At the r²SCAN+rVV10 level, tetratin triphosphide (R-3m, #166) shows a shear modulus G of 43 GPa and an E of 105 GPa. According to r²SCAN, TiZr3Ba4O12 (I4mm, #107) has a density of 6.15 g/cm3, an energy relative to competing phases of 10 meV/atom and an energy of cohesion of 6.74 eV atom⁻¹. According to r²SCAN+U, KMnP3O9 (P-6c2) has a maximum atomic magnetic moment μ_max of 4.31 Bohr magnetons, a J_s of 0.00 T and a magnetic energy difference ΔE = E_other − E_FM (lowest-energy other order) of -2 meV per magnetic atom. According to r²SCAN+rVV10, the (10-14) Cr2Nb2C3 surface (R-3m, #166) has a specific surface energy of 2.4 J m⁻². According to r²SCAN, Ga2Mg2BaN4 (P4/m, #83) has a shear modulus G of 78 GPa and an E of 195 GPa. At the r²SCAN+rVV10 level, InZr8 (Cmcm, #63) shows a density of 6.79 g/cm3, an energy relative to competing phases of 67 meV/atom, an energy of cohesion of 5.68 eV atom⁻¹ and a total DOS at the Fermi energy of 0.80 per eV per atom. According to r²SCAN, AlMg11Ba (C2/m, #12) has a volume per atom of 25 Å³ per atom. According to the study of adsorption in HSE06+D4 (starting from r²SCAN's structures), the (102) stannite HgCu2GeTe4 surface (I-42m, #121) (remark: at this coverage) has a H adsorption energy (HSE06+D4) of -0.15 eV. At the HSE level, Be7Cd24HgO32 (Cm, #8) shows a calculated band-gap energy (incl. SOC) of 1.62 eV, a density of 6.65 g/cm3 and an energy relative to competing phases of 87 meV/atom. According to r²SCAN, RuLa4 (I4_1/amd, #141) has an E_surf for the lowest-energy termination of the most easily formed face of 0.65 J m⁻² and a work function ϕ of the energetically favoured termination of the easiest-to-form crystal face of 2.69 eV. At the HSE level, AgZn2AlO4 (I-42m) shows a calculated E_gap of 1.9 eV. According to r²SCAN, the (021) Co2CuLi2O6 surface (C2/m, #12) has a specific surface energy of 1.1 J m⁻². At the r²SCAN level, epsilon-NiIn (P6/mmm) shows a volume per atom of 17 Å³ per atom. At the r²SCAN+rVV10 level, the (101) chalcopyrite zinc tin antimonide surface (remark: may be polar) shows a specific surface energy of 0.7 J m⁻². At the r²SCAN level, the (11-1) MgCa2TeO6 surface (C2/m, #12) (remark: with the H2O split) shows a ΔE_ads(H2O) at a metal/metalloid cation site of -1.66 eV and a cation-site adsorption energy of CO relative to that of H2O of 1.29 eV. According to r²SCAN+U+rVV10, Mn7PbBa16I48 (P-1, #2) has a K_0 of 21 GPa.